formula	symmetry	case	functional	remark	result
HfCuSi	Pnma	-	r2SCAN	-	bulk elastic modulus 165 GPa
Ag₂ZnSiSe₄	Pc	(230)-oriented surface	r2SCAN	perhaps lowered by a distortion	surface energy per unit area 0.28 J/m²
Co₄Rh	I4/m	-	r2SCAN	-	density ρ 9.60 g/cm³; E_compound − E_competing phases -4 meV/atom; atomization energy per atom 4.89 eV atom⁻¹; electronic density of states at the Fermi level N(E_F) 0.76 per eV per atom
BaMg₂V₂O₈	I4₁/acd	-	a search for hops corrected in HSE06 (with a learned potential, which alone relaxed some or all structures)	-	HSE06-calculated migration energy E_m of Cu_i along the easiest route 0.911 eV